Simulation summary

compound  symmetry  system  theory  remark  density of states within about 0.2 eV of the Fermi level [states/eV per atom]
rhombohedral FePSe₃  R-3  -  PBE+D3(BJ)  doubtful  0.535
monoclinic NbWSi₄  C2/m  -  LDA  -  0.261
monoclinic Al₂AsSb (010)  Cm  10.6 Å thick film  PBEsol  -  0.451
trigonal NiZnSn₂ (10-10)  P-3m1  7.2 Å thick film  PBEsol  -  0.650
WNi  P4/mmm  (110) surface, 5.6 Å film  r2SCAN  -  1.019
hexagonal MgIn₅ (10-10)  P-62m  20.2 Å thick film  r2SCAN  doubtful: the k-mesh, or the interpolation on it, may be too coarse  0.425
orthorhombic TiTa₂Si₆  C222  -  PBEsol  -  0.236
hexagonal ScAuSi (11-20)  P-6m2  6.3 Å thick film  r2SCAN  -  0.459